Calculated properties

## Ca2CuFeO4 (P4/mmm), +1.2% biaxial strain parallel to (001)
rigid-ion Morse (force field) results
remark: doubtful: it relaxed to a cell whose proportions differ from the given one's by over 8%
total energy per atom referenced to zero strain: 5.030 meV/atom
average in-plane stress (σxx + σyy)/2 (tensile > 0): 5.815 GPa

## WMoN3F3 (Cm), -2.4% biaxial strain parallel to (100)
PET-OMat-S (machine-learned potential) results
total energy per atom referenced to zero strain: 13.46 meV/atom
average in-plane stress (σxx + σyy)/2 (tensile > 0): -6.037 GPa

## PbRe2O6 (R-3m), -1.2% axial strain in the [0001] direction
DFT (PBE) results
remark: doubtful
total energy per atom referenced to zero strain: 2.587 meV/atom

## tungsten trisulfide (Pm-3m), -1.2% biaxial strain parallel to (111)
optB88-vdW results
remark: doubtful
total energy per atom referenced to zero strain: 2.709 meV/atom